Calculations on Y2ScAlO6 (space group R-3) with PBEsol yield a volume of 11.2 Å³ per atom.

With rSCAN, we obtain for an isolated sheet of MgPbO<sub>2</sub> (-3% in-plane biaxial strain) (remark: doubtful) an ionization potential of 4.11 eV.